Calculated properties

1. ordered Sn0.5Ge0.5Se2 (P-3m1, no. 164), neutral Sn_Se center (next to 3 Sn), periodic cell with 24 atoms: r2SCAN+D3(BJ) density of states N(E) averaged over approximately EF ± 0.4 eV 0.327 states/eV per atom
2. GeMg2O6Si (R3, no. 146), neutral V_O center (site 1 of 2), 40-atom cell, μi = μi(pure element): SevenNet-l3i5 (machine-learned potential) formation energy E_f 4.95 eV